According to r2SCAN+rVV10, CdIn$_2$Cl$_6$ in P312 has a ΔE$_f$ of -1.3 eV per atom.
At the r²SCAN level, NaCd(SCN)$_3$ in P6$_3$/m shows a ΔE$_f$ of 0.0 eV per atom.
According to r²SCAN, ThRu$_2$P$_2$ in I4/mmm has a ΔE$_f$ of -1.1 eV per atom.
According to r²SCAN, Li$_2$BaSi in Pmmn has a ΔE$_f$ of -0.3 eV per atom.
According to r2SCAN+rVV10, Zr2SnSb3 in Pmc21 has a ΔE$_f$ of -0.6 eV per atom.
According to r²SCAN, CsScSn in P4/nmm has a ΔE$_f$ of -0.5 eV per atom.
At the r2SCAN+rVV10 level, NbSeBr in R3m shows a ΔE$_f$ of -1.1 eV per atom.
According to r2SCAN+rVV10, LiPbLaSe$_3$ in Imm2 has a ΔE$_f$ of -1.5 eV per atom.